First-principles data

| compound | space group | case | functional | remark | substitution energy E_sub [eV] |
|---|---|---|---|---|---|
| W2TiCr2N5 | P3m1, No. 156 | nitrogen-site carbon (CN) (site 1 of 5), 1 out of 20 | r²SCAN | doubtful: it includes the strain energy of another functional's geometry | -1.05 |
| Pt2B | P63/mmc | Li substituting for Pt, 1 in 16 | HSE06 | - | -0.78 |
| Ba2GeP2 | P21/c, No. 14 | germanium-site tin (SnGe), 1 out of 8 | PBEsol | - | 0.33 |
| Sn2Pt9Hf | P4/mmm, No. 123 | platinum-site gold (AuPt) (site 3 of 4), 1 out of 36 | PET-OMat-S (machine-learned potential) | - | 0.68 |
| Pd3V | Pm-3m, No. 221 | vanadium-site lutetium (Lu(V)), 1 out of 8 | HSE06 | doubtful: it includes the strain energy of another functional's geometry | -3.10 |
| CoSn2 | I4/mcm | Ir substituting for Co, 1 in 8 | rev-vdW-DF2 | doubtful: it includes the strain energy of another functional's geometry | -0.43 |
| SnCdCu2STe3 | Cm, No. 8 | tellurium-site selenium (SeTe) (site 2 of 2), 1 out of 12 | SevenNet-0 (machine-learned potential) | - | -0.27 |
| Ge3Si5C6 | P1 | N substituting for C (site 6 of 6), 1 in 12 | mBEEF | doubtful: it includes the strain energy of another functional's geometry | 0.03 |
| In2PtY6 | P-62m, No. 189 | yttrium-site tantalum (TaY) (14-fold site), 1 out of 18 | HSE06 | - | 1.46 |
| Au4MgSr2Ge3 | C222, No. 21 | germanium-site indium (InGe) (4-fold site), 1 out of 9 | HSE06 | doubtful: it includes the strain energy of another functional's geometry | -0.19 |
| Sb4Te3 | R-3m, No. 166 | antimony-site phosphorus (PSb) (site 2 of 4), 1 out of 32 | r²SCAN | doubtful: it includes the strain energy of another functional's geometry | 0.88 |
| Al3Cu2 | P-3m1, No. 164 | aluminum-site antimony (SbAl) (6-fold site), 1 out of 18 | r²SCAN | doubtful | 1.92 |
| Ca4PdAg | P4/mcc | Pt substituting for Pd, 1 in 4 | LDA | doubtful: it includes the strain energy of another functional's geometry | -0.70 |
| 1T-PtSe2 | P-3m1, No. 164 | platinum-site aluminum (AlPt), 1 out of 9 | vdW-DF-cx | doubtful: it includes the strain energy of another functional's geometry | -1.41 |
| Al3In2P5 | C2, No. 5 | indium-site germanium (GeIn), 1 out of 6 | r²SCAN | - | 1.70 |
| AlIn3Sc2N6 | Pmm2, No. 25 | nitrogen-site carbon (CN) (site 4 of 6), 1 out of 12 | r2SCAN+D3(BJ)-ATM | - | 3.81 |
| Mn4MoV | F-43m, No. 216 | manganese-site cobalt (Co(Mn)), 1 out of 16 | PET-OMat-S (machine-learned potential) | - | 0.12 |
| Al2In3N3P2 | Cm, No. 8 | indium-site lead (PbIn) (site 2 of 3), 1 out of 9 | SG4 | doubtful: it includes the strain energy of another functional's geometry | 1.74 |
| SnMn3Ge2 | P6/mmm, No. 191 | germanium-site indium (InGe), 1 out of 12 | MACE-MPA-0 (machine-learned potential) | - | 1.03 |
| CrMo7N8 | P3m1, No. 156 | molybdenum-site indium (InMo) (site 3 of 3), 1 out of 14 | r2SCAN+rVV10 | - | 3.19 |
| Sc3SiTe2 | C2/m | Sn substituting for Si, 1 in 6 | r²SCAN | - | 0.40 |
| Y4Zn3In | R-3m | Al substituting for In, 1 in 4 | r²SCAN | - | 0.31 |
| Cd3S2Se | Fdd2, No. 43 | selenium-site antimony (SbSe), 1 out of 4 | HSE06 | doubtful: it includes the strain energy of another functional's geometry | 2.76 |
| ZnFr2Se2 | Ibam, No. 72 | zinc-site mercury (HgZn), 1 out of 6 | PBEsol | - | 0.88 |
| GaIn3N4 | P-4m2, No. 115 | gallium-site boron (BGa), 1 out of 8 | r2SCAN+rVV10 | - | 1.43 |
| ZnHgCd2S4 | Pm, No. 6 | mercury-site copper (CuHg), 1 out of 4 | r2SCAN+D3(BJ)-ATM | doubtful: it includes the strain energy of another functional's geometry | 0.43 |
| CsCl-type FeCo | - | iron-site bismuth (BiFe), 1 out of 16 | PBEsol | - | 2.18 |
| NbTa4CN4 | P3m1, No. 156 | niobium-site antimony (SbNb), 1 out of 4 | LAK | doubtful: it includes the strain energy of another functional's geometry | 5.35 |
| FeScC2 | P4/nmm, No. 129 | iron-site nickel (NiFe), 1 out of 8 | HSE06 | doubtful: it includes the strain energy of another functional's geometry | -0.31 |
| Rh9Sc2La | C2/m, No. 12 | rhodium-site nickel (NiRh) (12-fold site), 1 out of 27 | r²SCAN | doubtful: it includes the strain energy of another functional's geometry | 0.00 |
| Bi3Se4 | R-3m, No. 166 | selenium-site bromine (BrSe) (6-fold site), 1 out of 16 | MACE-MPA-0 (machine-learned potential) | doubtful: it includes the strain energy of another functional's geometry | 0.32 |
| VCsCl6 | F-43m, No. 216 | vanadium-site molybdenum (Mo(V)), 1 out of 4 | PET-OMat-S (machine-learned potential) | - | 0.65 |